First-principles data

With transition-state theory on rev-vdW-DF2//r2SCAN+rVV10, we obtain for bis(ethylcyclopentadienyl)ruthenium adsorbed on a full inhibitor layer of benzoic acid (bound by PhCOOH → C7H5O2* + ½ H2; 1.9 per nm²), less one molecule per cell, on clean Ru(0001) (1.57 nm² cell) (remark: not checked against measurements; the inhibitors move aside, over an unknown barrier; with estimated vibrations) a molecular desorption activation energy from the local Arrhenius slope at 250 °C of 2.38 eV, a log10 of the molecular desorption rate constant in s⁻¹ at 150 °C of -9.9, a log10 of the molecular desorption rate constant in s⁻¹ at 250 °C of -4.5 and a log10 of the molecular desorption rate constant in s⁻¹ at 350 °C of -0.8.
Calculations on tricarbonyl(trimethylenemethane)ruthenium adsorbed on amorphous HfO2 with no terminating surface groups (1.19 nm² cell) with transition-state theory on HSE06-D3(BJ)//r2SCAN+rVV10 (remark: not checked against measurements; one patch of a glass that a learned potential made; the adsorbed molecule has a nearly broken bond) yield a molecular desorption activation energy from the local Arrhenius slope at 250 °C of 1.16 eV, a log10 of the molecular desorption rate constant in s⁻¹ at 150 °C of 4.7, a log10 of the molecular desorption rate constant in s⁻¹ at 250 °C of 7.4, a log10 of the molecular desorption rate constant in s⁻¹ at 350 °C of 9.1 and a log10 of the molecular desorption rate constant in s⁻¹ at 450 °C of 10.4.
Calculations on TaCl5 adsorbed on a full inhibitor layer of butanethiol (bound by BuSH → C4H9S* + ½ H2; 6.1 per nm²), less one molecule per cell, on bare W(110) (1.48 nm² cell) with transition-state theory on optB88-vdW//r2SCAN+rVV10 (remark: not checked against measurements; it binds more strongly between the inhibitors; rates may be too high at low temperature; the adsorbed precursor is ionized, so this holds only at about one per cell; the reference layer relaxed to a lower form; with estimated vibrations) yield a molecular desorption activation energy from the local Arrhenius slope at 400 °C of 0.98 eV, a log10 of the molecular desorption rate constant in s⁻¹ at 250 °C of 7.2, a log10 of the molecular desorption rate constant in s⁻¹ at 400 °C of 9.4 and a log10 of the molecular desorption rate constant in s⁻¹ at 550 °C of 10.7.
Calculations on tricarbonyl(trimethylenemethane)ruthenium adsorbed on hydroxylated α-cristobalite SiO2(101) (4.9 single silanols/nm²) (1.63 nm² cell) with transition-state theory on optB88-vdW//r2SCAN+rVV10 (remark: not checked against measurements) yield a molecular desorption activation energy from the local Arrhenius slope at 250 °C of 0.59 eV, a log10 of the molecular desorption rate constant in s⁻¹ at 150 °C of 9.7, a log10 of the molecular desorption rate constant in s⁻¹ at 250 °C of 11.0, a log10 of the molecular desorption rate constant in s⁻¹ at 350 °C of 11.9 and a log10 of the molecular desorption rate constant in s⁻¹ at 450 °C of 12.5.
With transition-state theory on optB88-vdW//r2SCAN+rVV10, we obtain for Mo(CO)6 adsorbed on a full inhibitor layer of 3-hexyne (bound by hexyne → C6H9* + ½ H2; 2.8 per nm²) on bare TiN(100) (1.78 nm² cell) (remark: not checked against measurements; its electronic state is in doubt; with estimated vibrations) a molecular desorption activation energy from the local Arrhenius slope at 250 °C of 0.52 eV, a log10 of the molecular desorption rate constant in s⁻¹ at 150 °C of 10.2, a log10 of the molecular desorption rate constant in s⁻¹ at 250 °C of 11.4 and a log10 of the molecular desorption rate constant in s⁻¹ at 350 °C of 12.2.